Q: What does r²SCAN on r²SCAN+rVV10 geometries give for intact adsorbed HCHO on O-precovered Ru(0001) (0.25 ML, hcp sites, 2×2) (coverage 0.99 per nm²)?
A: The work function with the adsorbate is 5.14 eV.

Q: What does r²SCAN on r²SCAN+rVV10 geometries give for reacted ZnEt2 (split into C2H5Zn (on Mo) and C2H5 (on Mo)) on Mo(110) slab with a p(2×1) array of O adatoms in threefold-coordinated hollows (½ monolayer) (coverage 0.89 per nm²) (remark: other products may be lower)?
A: The work function with the adsorbate is 4.72 eV.

Task: estimate the r²SCAN on r²SCAN+rVV10 geometries result for intact adsorbed EtI on uncovered (111) face of copper (coverage 1.14 per nm²).
Answer: work function with the adsorbate 3.70 eV

Q: What does r²SCAN on r²SCAN+rVV10 geometries give for adsorbed atomic O on uncovered (111) face of iridium (coverage 0.98 per nm²)?
A: The work function with the adsorbate is 5.63 eV.

Task: estimate the r²SCAN on r²SCAN+rVV10 geometries result for intact adsorbed BCl3 on clean RuAl(110) slab (coverage 1.00 per nm²) (remark: at best metastable, as a reacted form is lower).
Answer: work function with the adsorbate 4.13 eV

Task: estimate the r²SCAN on r²SCAN+rVV10 geometries result for intact adsorbed CoCp(CO)2 on uncovered (111) face of rhodium (coverage 1.01 per nm²) (remark: at best metastable, as a reacted form is lower).
Answer: work function with the adsorbate 4.52 eV

Q: What does r²SCAN on r²SCAN+rVV10 geometries give for intact adsorbed MeCHO on clean TiN(100) slab (coverage 0.86 per nm²)?
A: The work function with the adsorbate is 3.26 eV.